DFT results

1. orthorhombic ZrTe5(010) on top of orthorhombic BaAu2P4(011): r²SCAN+rVV10 (remark: this method failed a lab check: work of separation) interface separation energy 0.43 J m⁻²
2. cubic TiIr3(100) on top of cubic YPd3(100): r²SCAN+rVV10 interface separation energy 4.40 J m⁻², shortest interatomic distance across the interface 2.59 Å, work function of TiIr3 minus that of YPd3 0.50 eV